{"compound": "Sr2CuO2Br2", "space_group": "I4/mmm", "method": "r2SCAN0", "calculated direct band gap [eV]": 4.91}
{"compound": "rock-salt KF", "system": "structure from r2SCAN relaxation", "expt.": "band gap = 10.9 eV", "method": "HISS", "calculated direct band gap [eV]": 9.41}